First-principles data

Within WC, PbHgSeTe (space group P3m1) is found to have a V/N of 37 Å^3/atom.
Within HSEsol, B20 CoSi (space group P213) (-1.5% biaxial strain in the (001) plane) is found to have a calculated energy band gap of 0.0 eV.